First-principles data

Crystal	Symmetry	Case	Functional	Remark	Result
V6Ru7	R-3m	-1.5% uniaxial strain along [0001]	r²SCAN	-	mean atomic volume 13 Å3/atom
CaV3O6	R3m	-	PBE+U	-	mean atomic volume 11 Å3/atom
rhombohedral InNi₂PtSc₄	R3̄m, no. 166	-	r²SCAN	-	density of states N(E) averaged over approximately EF ± 0.2 eV 0.609 states/eV per atom; shear modulus (VRH average) 35.76 GPa; Young's modulus (Voigt–Reuss–Hill average) 96.78 GPa; c11 164.1 GPa; c12 90.31 GPa; c13 77.10 GPa
orthorhombic Ca₂OS	Pmma, no. 51	-	WC	-	mean atomic volume 18 Å3/atom
tetragonal PbSe₃SnZn	I4mm, no. 107	-	r2SCAN+SOC	-	mean atomic volume 26 Å3/atom
orthorhombic Cu₃IrTa₄	Pmmm, no. 47	-	SevenNet-0 (machine-learned potential)	-	mean atomic volume 15 Å3/atom
cubic O₆PtSnSr₂	Fm3̄m, no. 225	-	PBEsol	-	ΔHf -1.9 eV per atom
trigonal AgBr₆Cu	P312, no. 149	-	PBEsol	-	mean atomic volume 24 Å3/atom
triclinic AlAs₅B₂Ga₂	P1, no. 1	-	PBEsol	-	calculated band gap 0.3 eV
rhombohedral FeHf₂Ti₃	R3̄m, no. 166	-	MACE-MPA-0 (machine-learned potential)	-	c44 49.31 GPa; νH 0.335; vL (polycrystal) 4.784 km/s; polycrystalline transverse sound velocity 2.386 km/s; Debye temperature from elastic wave velocities 309.1 K
monoclinic Co₄NiRu	C2/m, no. 12	-	PBEsol	without LO-TO splitting	highest phonon wavenumber at q = 0 (without LO–TO splitting) 451 cm^-1
rhombohedral LuOSi	R3̄m, no. 166	-	LDA	-	ΔHf -2.3 eV per atom
carbon dioxide-I	-	-	GW (G0W0@PBE)	-	calculated band gap 10.7 eV
monoclinic C₃H₆O	P2₁/c, no. 14	at 3 GPa	r2SCAN+D3(BJ)	doubtful	electron effective mass 2.71 mₑ
trigonal Ca₂N₂Sr	P3̄m1, no. 164	-	WC	-	c13 54.66 GPa; c33 74.86 GPa; c44 53.25 GPa; νH 0.295; vL (polycrystal) 5.694 km/s; polycrystalline transverse sound velocity 3.072 km/s
CsMgF3	Pm-3m	started as P4/mbm	r2SCAN+D3(BJ)-ATM	-	relative energy vs. the Pm3̄m polymorph 0.00 meV atom⁻¹
rhombohedral Al₇As₄Sb₃	R3, no. 146	-	PBEsol	-	calculated lowest direct bandgap 1.547 eV
orthorhombic AlAs₃Ga₃P	Pmm2, no. 25	under uniaxial strain of -3% in the [100] direction	HSE06	-	calculated band gap 1.6 eV
Ag3BiO4	I-42m	on the lattice of Ag3NbO4	r²SCAN	-	average distance from each atom to its closest neighbor 2.115 angstrom; ⟨dNN⟩ (Bi site, 4-fold coordination) 2.030 angstrom
A15 Mo3Pt	Pm-3n	-	r²SCAN	-	density of states N(E) averaged over approximately EF ± 0.2 eV 1.027 states/eV per atom
RbBrF6	R-3m	-	HSE06+BSE	-	binding energy of the lowest zero-momentum exciton 2.791 eV; excitation energy of the lowest-lying bright excitonic state 3.055 eV
cubic FeGaIrPd	F4̄3m, no. 216	-	HSE06	-	mean atomic volume 14 Å3/atom
tetragonal Cl₂Po	P4/mmm, no. 123	relaxed from Pmmm	RPA@r2SCAN	-	relative energy vs. the P4/mmm polymorph 0.72 meV atom⁻¹
trigonal IrO₆Ru₂	P3̄m1, no. 164	-	HSE06	doubtful: it includes the strain energy of another functional's geometry	ΔHf -0.7 eV per atom